First-principles data

According to HSE06, an In vacancy near the interface of Al2O3 on cation-terminated In0.5Ga0.5As(001) (9.3 Å into the In0.5Ga0.5As from interface 2, the lower cation-terminated (001) face of In0.5Ga0.5As against Al2O3, at a site bonded to 4 As) (remark: one site in one model; a metastable level; the defect moves or rebonds away from this site; this method missed its lab check) has a thermodynamic charge transition level ε(+3/+2) referenced to the In0.5Ga0.5As valence band maximum of 0.41 eV, an E_CBM(In0.5Ga0.5As) − ε(+3/+2) of 0.11 eV, a (+3/+2) charge transition level above the a-Al2O3 VBM of 2.28 eV, an E_CBM(a-Al2O3) − ε(+3/+2) of 3.16 eV and a thermodynamic charge transition level ε(+1/-1) referenced to the In0.5Ga0.5As valence band maximum of 0.47 eV. According to HSE06, a Si dangling bond (backed by three Si, a centre of the Pb family) with added F near the interface of SiO2 on Si(110) (0.9 Å into the Si from interface 2) (remark: one site in one model; the site was built around H, so may be tight; a lower structure may be missing; not checked against measurements) has a reaction energy ΔE for passivation with a reservoir of F2 molecules (Fermi level in the middle of the silicon band gap, negative when exothermic) of -4.51 eV and a ΔE_pass (from HF, 1/2 H2 released, E_F at Si midgap, negative if exothermic) of -1.61 eV. At the rev-vdW-DF2 level, the band of the bend of CH bonded to two C and Ru (the 5th highest in wavenumber of 6 such; 2 modes per cell) at the reacting site after the step RuCp2 → Ru(C5H5)* + C5H5* on clean (111) surface of iridium (1.0 nm² surface cell) (remark: not checked against measurements; the product may have lower forms) shows an absolute IR intensity A per cell (E-field perpendicular to the surface) of 0.1 km/mol. At the LAK on r²SCAN geometries level, a Zn atom (bonded to 4 O; 3.32 Å from the defect) at interstitial H (charge +1; as a hydroxyl; nearest metals In at 2.6 Å, In at 2.6 Å, In at 2.8 Å, Zn at 2.9 Å and Zn at 3.1 Å) in a-In-Zn-O (cation ratio In:Zn = 1:1) (remark: such values missed their lab check; a learned potential made the glass; the sign means little, as η is near 1) shows a nuclear quadrupole coupling constant C_Q of ⁶⁷Zn of 15.1 MHz. At the HSE06 ΔSCF on r²SCAN+rVV10 geometries level, a C atom (in C9H17HfN2; bonded to 3 H and N; one of 4 alike) of reacted HfCp(NMe2)3 (split into C9H17HfN2 (on Ge) and C2H6N (on Si)) on bare Si0.5Ge0.5(100), with buckled dimers (p(2×2)) (coverage 0.82 per nm²) (remark: not checked against measurements; one random arrangement of the alloy; other products may be lower) shows a C 1s core-level shift (CLS) from the C site with 3 H and one N as bonded neighbors in gas-phase Hf(C5H5)(NMe2)3 of 0.31 eV. According to LC-ωPBE-D3(BJ)/SMD//B3LYP-D4, acid hydrolysis of the Si–N bond in the silicon nitride cluster model Si(NH2)2(OH)-NHSiH3 by H3O⁺ in aqueous solution (explicit solvation by 4 further H2O, 1 mol dm⁻³ etchant, by an associative mechanism) (remark: this method missed its lab check) has a ΔG(INT4) vs. separated reactants (adduct, 25 °C) of -38.9 kJ/mol, a G(TS5) − G(separated reactants) at 25 °C for the step with 3 H transfers of -13.2 kJ/mol, a ΔG(INT5, adduct) at 25 °C relative to separated reactants of -82.1 kJ/mol, a TS6 Gibbs energy vs. free reactants (Si-N bond rupture, 25 °C) of -54.4 kJ/mol and a ΔG_PC relative to isolated reactants (T = 25 °C) of -111.9 kJ/mol. According to PBEsol, diffusion of the pair of substitutional Cl and a vacancy on N sites along the (11-21) twin boundary in WC-type TaN (remark: not checked against measurements) has a [1-100] migration barrier of 3.93 eV and a [11-2-6] migration barrier of 5.50 eV. According to HSE06, N_O near the Al2O3/Al0.25Ga0.75N(0001) interface (Al0.25Ga0.75N(000-1)/a-Al2O3, N face, interface 2, 1.7 Å into a-Al2O3, site coordinated by 3 Al) (remark: one site in one model) has a total spin moment in charge state +1 of 0.00 Bohr magnetons, a d_min of the N atom (bond to O, q = +1) of 1.525 angstrom and a q_IAO(N), charge state +1 of -0.69 e. At the HSE06 (partly with r²SCAN force constants) + T-matrix and Boltzmann transport level, P on Te's site in ZnTe in F-43m (charge -1, no free-carrier scattering, 1e20 defects/cm³) (remark: the same calculation in r2SCAN missed its lab check on dopants that give free carriers; the defect's scattering is probably a little low) shows a mean phonon-defect scattering rate at 0.5 THz (force-constant perturbation only) of 0.015 ns⁻¹, a mean phonon-defect scattering rate at 1 THz (force-constant perturbation only) of 0.52 ns⁻¹, a mean phonon-defect scattering rate at 1.5 THz (force-constant perturbation only) of 8.2 ns⁻¹ and a mean phonon-defect scattering rate at 2 THz (force-constant perturbation only) of 25 ns⁻¹. According to r²SCAN+rVV10, orthorhombic antipolar ZrO2 (space group No. 61, Pbca) containing cerium on 6.25% of its cation sites (in-plane lattice fixed to the polar phase's (001) plane at +2% biaxial strain, most stable orientation of this phase, one Zr30Ce2O64 special quasirandom structure) (remark: not checked against measurements) has an energy relative to the polar orthorhombic Pca2_1 film of -14.3 meV per formula unit. At the rev-vdW-DF2 level, an ordered monolayer of the amine C18H39N (R-NH2 → RNH2*, R = octadecyl) on bare monoclinic ZrO2(001) (3.73 molecules per nm², 1 per cell) shows a n(gauche) for the tail bonds of 0 per cell, an average number of bonds to the surface of 1 per molecule and an adsorbate–surface N–Zr bond length of 2.40 angstrom. According to TASK on r²SCAN geometries, wurtzite CdSe (P6₃mc) in which 1.39% of the Se sites hold I, a dopant density of 2.4×10²⁰ cm⁻³ (non-SOC calculation, ordered array of charge-neutral dopants, undoped r2SCAN+rVV10 cell parameters) (remark: the same calculation in HSE06 missed its lab check) has a BM shift (undoped host, RBA, same electron density n) of 0.776 eV, an optical effective mass m*_opt from rigidly filling the undoped host's conduction band with as many electrons of 0.275 m0 and a bare plasma frequency ω_p of the pristine host under rigid-band n-type doping to the same carrier density of 1.11 eV. At the r2SCAN level, an O atom (bonded to 2 In and 1 Ga; 3.12 Å from the defect) at an O vacancy with one H 2.6 Å away (charge -1; as H on metal; the missing O was bonded to 3 In; the metals nearest to the vacant site are In at 1.6 Å, In at 2.2 Å, In at 2.5 Å, In at 2.8 Å and Ga at 3.0 Å) in a-In-Ga-O (cation ratio In:Ga = 3:1) (remark: not checked against measurements; a learned potential made the glass; it may ionize in a larger cell; metals trap two of the electrons, and in HSE06 such forms are almost never as stable as charge +1; without the cell's charged background, about 0.2 eV higher per unit of positive charge; with the core hole its sign may differ) shows an initial-state oxygen 1s core-electron binding energy minus its mean value in the film without defects of 0.21 eV and an initial-state O 1s core-level binding energy shift relative to the same atom in the defect-free structure of 0.22 eV. At the rev-vdW-DF2 level, Al(CH3)2 adsorbed on Al/Sc-terminated Al3Sc(111) precovered with 3.0 (Cp) per nm² (2.03 nm² cell) (remark: the surface itself rearranges; may include a further rebuilding of the surface) shows a minimum Al(ads)-Al(surf) bond distance of 2.73 angstrom, a closest Al(ads)–Sc(surf) contact of 2.77 angstrom, a closest C(ads)–Sc(surf) contact of 2.67 angstrom, a max. Al-C bond length (adsorbate) of 2.03 angstrom and a max. C-H bond length (adsorbate) of 1.11 angstrom. According to harmonic transition-state theory on optB88-vdW//rev-vdW-DF2, the reaction Ru(cymene)(chd)* → Ru(cymene)* + chd* on Ru(0001) precovered with 5.7 CO per nm² (1.59 nm² cell, chd: 1,3-cyclohexadiene, cymene: p-cymene) (remark: the same calculation in rev-vdW-DF2 missed its lab check on clean surfaces' barriers; the barrier may be too high, as the path starts above the reactants' lowest state; the path may rise further; only an estimate, as no saddle converged; may be too fast, as any rise to the separated fragments isn't counted) has a log10 of the rate constant of the forward reaction in s⁻¹ at 200 °C of -4.2, a log10 of the rate constant of the forward reaction in s⁻¹ at 300 °C of -1.1 and a log10 of the rate constant of the forward reaction in s⁻¹ at 400 °C of 1.1. According to RPBE//rev-vdW-DF2, the reaction Al(N(CH3)2)Cl2* → Al(N(CH3)2)Cl* + Cl* on Al-terminated Ni2Al3(10-11) has a transition-state energy relative to the adsorbed reactant of 0.32 eV and a transition-state level on the energy profile, with the gas-phase reactant as zero of -1.47 eV.